ZrSn2O6 (P-31m) / RPA@r2SCAN / formation enthalpy: -2.42 eV/atom
Pb2HgS3 (No. 71) / r2SCAN (remark: doubtful: the gap is so narrow that the bands may be crossed or inverted) / theoretical electronic band gap: 0.09 eV
Ag3PS4 (Pmn21), -3.6% uniaxial strain along [010] / GLLB-SC / effective mass of electrons: 0.23 m_0
Sc4TeSe5 (No. 5) / r2SCAN / theoretical lowest direct band-gap energy E_dir: 1.303 eV
Mn2Mo2Cr3Ru (Pmmm), at 9 GPa / PBEsol / distance from manganese to the furthest atom in its first coordination sphere: 2.935 Å / volume strain εV: -3.804 %
Xe (Im-3m) / r2SCAN+D4 / energy relative to fcc: 7.52 meV atom⁻¹
4H-ZnS / HSE06 / cell length a: 3.834 Å / lattice parameter c: 12.54 Å / volumetric mass density: 4.053 g/cm³ / mean NN distance: 2.349 Å / shortest bond length from Zn to its first coordination sphere: 2.348 Å / distance from zinc to the furthest atom in its first coordination sphere: 2.353 Å [lab value: a = 3.81, c = 12.45 Å (4H); ZnS (phase not stated): density = 4.079 g/cm³ (300 K)]
VTi4S6Se4 (No. 156) / HSE06 / total magnetic moment per atom: 0.07 Bohr magnetons per atom
Cs2MgSnSe4 (I-42m) / PET-MAD-S 1.6 (machine-learned potential) / lowest zone-centre optic mode frequency (negative when imaginary): 44.74 cm^-1
NaLi2Rh3O6 (No. 148) / r2SCAN / harmonic average of the effective mass of holes over crystal directions: 2.467 m_0
Sn3STe2 (No. 8) / optB88-vdW (remark: without LO-TO splitting) / highest Γ-point phonon frequency: 184 cm^-1
Zr5C4O (No. 166) / PBEsol / formation enthalpy: -1.32 eV/atom